CuRh2F11 in Iba2 | r2SCAN+rVV10 | pressure coefficient of the band gap dE_g/dP -26.8 meV/GPa | theoretical change in band gap per unit volumetric strain 0.53 eV | theoretical aV (lowest direct gap) 0.58 eV | volume scaling exponent of the magnetic moment 0.02 | modulus of hydrostatic compression 19.7 GPa
Sr2LaAg3 in Cmmm | DFT (r2SCAN) | ΔEf -0.2 eV per atom
Ag2Ba2AsP in #187 | r2SCAN+rVV10 | bulk modulus B0 56 GPa
Pt14PdMg in #123 | DFT (r2SCAN) | maximum ρλ over the transport axes 6.66 ×10⁻¹⁶ Ω m²